With vdW-DF3-opt2, we obtain for a sheet of Pt3Se4Te2 (space group Cm) (1 layer) (remark: doubtful) an electron affinity of 4.21 eV.

With DFT-PBEsol, we obtain for the (100) face of CaBiS2Cl (space group C2/m) (13.2 Å film) an electron affinity of 4.18 eV.

Calculations on the (11-20) face of Ga3AlN4 (space group R3m) (6.3 Å film) with DFT-PBEsol yield an electron affinity of 4.00 eV.

Calculations on a two-dimensional crystal of Cu2CrS4 (space group I-42m) (1 layer) with r2SCAN+rVV10 yield an electron affinity of 5.11 eV.